DFT results

| compound | space group | case | method | remark | binding energy to the dislocation in charge state 0 (positive = attractive) [eV] | binding energy to the dislocation in charge state +1 (positive = attractive) [eV] | binding energy to the dislocation in charge state -1 (positive = attractive) [eV] |
|---|---|---|---|---|---|---|---|
| carborundum | #186 | Si-site V at the Si-core Frank partial dislocation of vacancy character, 4H polytype, b = 1/4[0001], line direction ⟨11-20⟩, fault plane (0001), lowest-energy core found, one defect every 12.3 Å along the line | HSE06 on r2SCAN geometries | the same calculation in r2SCAN missed its lab check in Si | 1.18 | 1.12 | 1.30 |